B1 CaO with 4 substitutional Ba on the Ca sublattice per 16-formula-unit supercell, single stress-free SQS, space group P1, pseudocubic axes a ≤ b ≤ c, single-domain response at 0 K and constant strain / LDA (remark: the same calculation in r2SCAN+rVV10 missed its lab check) / average total (electronic + ionic) dielectric constant: 22.8 / static k-value in the a direction: 23.8 / static κ along the b axis: 23.2 / c-axis static dielectric constant: 21.6
monoclinic P21/c HfO<sub>2</sub> co-doped with Ca (6.25%) and W (6.25%) on the cation sublattice, cell and ions relaxed to zero stress, single Hf<sub>28</sub>Ca<sub>2</sub>W<sub>2</sub>O<sub>64</sub> SQS cell / r2SCAN+rVV10 / mean static dielectric constant at fixed strain: 18.5 / lowest principal static κ at fixed strain: 15.1 / intermediate principal value of the clamped static dielectric tensor: 19.7 / greatest principal value of the static relative permittivity tensor at zero strain change: 20.9